Computed values

formula & space group & system & method & remark & result \\
\hline
Si2CN4 & Aea2 & Se at the N position (Se_N), 8b site, 1 C neighbours, mean distance 1.21 Å, μ_i = μ_i(elemental phase) & rev-vdW-DF2 with HSE06 band edges & not converged with the cell's size; not checked against measurements & midgap formation energy 3.04 eV; defect charge state q (E_F at midgap) 0.00 e \\
Al3Li & Pm-3m & N–vacancy complex (N_i–V_Li) & RPBE + defect scattering theory & not checked against measurements & dilute-limit defect resistivity per at.% 9.29 μΩ cm per at.% \\
perovskite cell of 8 CaTiO3 units with co-substitution of 1 Ca by Sr and 1 Ti by Hf & - & one special quasirandom structure, stress-free geometry, space group P1, pseudocubic a ≤ b ≤ c, mechanically clamped single domain at 0 K & LDA & the same calculation in r2SCAN+rVV10 missed its lab check; the perovskite cell's tilts and polarity may come from its cation order; the cell is polar, so this may be a frozen ferroelectric's response; r2SCAN+rVV10 overestimates undoped CaTiO3's permittivity & isotropic average of the static dielectric tensor 200; total (electronic + ionic) dielectric constant along a 227; total (electronic + ionic) dielectric constant along b 259; static dielectric constant along c 114 \\
Bi solute at the Σ7(321)[-111] STGB of fcc Cu & - & solute on the Cu site 1.8 Å away from the interface plane, boundary area of 0.96 nm² per solute atom & r²SCAN & this method missed its lab check & dopant or impurity segregation energy, bulk Cu substitutional site as zero (negative if trapped) -0.74 eV \\